GGA-PBEsol gives the Σ3 (112)[1-10] symmetric tilt CSL boundary in CsCl-type NiAl with Ni substituted by Ru (solute coverage of one atom per 0.80 nm²) (remark: not checked against measurements) a segregation energy at the most stable site, relative to a substitutional site in bulk NiAl (negative = favorable segregation) of -0.13 eV.